Computed values

Crystal, Space group, Functional, Magnetic moment [μB/atom]
La3RuPt2In3, P-62m, r²SCAN, 0.0